Calculated properties

BEEF-vdW on rescaled rev-vdW-DF2 geometries predicts that the O_Rh defect 1.2 Å below the Rh(110) surface (O moves off-site on relaxation) (remark: the same calculation in rev-vdW-DF2 missed its lab check on pure metals; metastable, as the impurity lies lower away from the site) has a formation energy of substitutional O on the Rh site relative to H2O(g) − H2(g) and Rh(s) of 1.73 eV and a segregation energy relative to the equivalent site 5.2 Å below the surface (negative if this site is favored) of -1.75 eV.
binary-encounter-Bethe (BEB) theory on Hartree-Fock orbitals with an ωB97M-V threshold gives gaseous Ru(O2CH)2 (name: bis(formato)ruthenium) (remark: not checked against measurements; Hartree-Fock's electronic state may differ from DFT's) a total ionisation cross section σ_ion for 70 eV electrons of 12.7 Å², a total ionisation cross section σ_ion for 100 eV electrons of 13.2 Å², a total ionisation cross section σ_ion for 200 eV electrons of 11.5 Å², a total ionisation cross section σ_ion for 500 eV electrons of 7.24 Å² and a total ionisation cross section σ_ion for 1000 eV electrons of 4.52 Å².